Calculations on Pd4Ba2As3Sb (P-4m2, tetragonal) with HSE12s yield a calculated band gap of 0.0 eV.
With HSE, we obtain for AlScGa4Y2N8 (Amm2, orthorhombic) (-1% strain applied along the [001] axis) a calculated band gap of 2.7 eV.
Calculations on Sr2MnBr6 (R-3) with HSE yield a calculated band gap of 4.7 eV.
Calculations on TiZrHfSe6 (P312, trigonal) (biaxially strained by +0.5% in the (0001) plane) with vdW-DF-cx (remark: doubtful: the gap is so narrow that the bands may be crossed or inverted) yield a calculated band gap of 0.1 eV.
With r²SCANh, we obtain for ZnHgMg2S4 (I-42m, tetragonal) (sheared by +0.75% between the [100] and [001] axes) a calculated band gap of 2.8 eV.
Calculations on Al3Ga2AsSb4 (Cm, monoclinic) (+2% strain applied along the [010] axis) with mBJ yield a calculated band gap of 1.0 eV.
With HSE, we obtain for Be2Cd3SSe4 (I-4m2) a calculated band gap of 2.0 eV.
With OFR2, we obtain for TlPt6Cr (P4/mmm, tetragonal) a calculated band gap of 0.0 eV.
With r²SCANh, we obtain for Y3TaS7 (Cmcm) a calculated band gap of 1.6 eV.
With rev-vdW-DF2, we obtain for V2Cu2Se3S3 (Pm, monoclinic) (-1.5% strain applied along the [001] axis) a calculated band gap of 0.0 eV.
Calculations on Al4B3P3As4 (R3m, rhombohedral) (+1.5% strain applied along the [0001] axis) with HSE yield a calculated band gap of 1.1 eV.
With GGA-PBEsol, we obtain for ScCaSb2 (I4/mmm, tetragonal) (biaxially strained by +1.2% in the (001) plane) a calculated band gap of 0.0 eV.
Calculations on strontium metatantalate (SrTa2O6) (P4/mmm, tetragonal) ((001)-plane biaxial strain: +2%, cell clamped out of plane) with HSE yield a calculated band gap of 3.5 eV. In the lab, unstrained SrTa2O6 (phase not stated) shows a band gap of 4.4 eV (powder).
With MN12-SX, we obtain for BiScO4 (Cmmm, orthorhombic) ((010)-plane biaxial strain: +1%, cell clamped out of plane) a calculated band gap of 2.0 eV.
Calculations on ZrCaSiGeO7 (P1, triclinic) (biaxially strained by -2.4% in the (001) plane) with HSEsol yield a calculated band gap of 6.4 eV.
Calculations on Ni2Fe2Mn3 (Imm2, orthorhombic) (5 GPa) with HSE yield a calculated band gap of 0.0 eV.
Calculations on PtTiSe2Te2 (P-3m1, trigonal) with HSE yield a calculated band gap of 0.0 eV.
Calculations on Ga4SeS3 (C2/m, monoclinic) (C2/m ordered phase, 50% dissimilar pairs) with BLYP yield a calculated band gap of 1.5 eV.
With rev-vdW-DF2, we obtain for Ga8Te5Se3 (Pm, monoclinic) (Pm ordered phase, 19% dissimilar pairs) a calculated band gap of 0.3 eV.
Calculations on SnHfO4 (Pmn2_1, orthorhombic) (+2% strain applied along the [001] axis) with HSE06@PBE yield a calculated band gap of 4.1 eV.
Calculations on SrClI (C2/m, monoclinic) with rev-vdW-DF2 yield a calculated band gap of 4.2 eV.
With PBE0, we obtain for PuNaCO5 (P6_3/mmc, hexagonal) (biaxially strained by +3.6% in the (11-20) plane) a calculated band gap of 5.2 eV.
With HSE, we obtain for IrBa (Cmcm, orthorhombic) a calculated band gap of 0.0 eV.
Calculations on La2CAt2 (P-3m1, trigonal) with HSEsol yield a calculated band gap of 0.9 eV.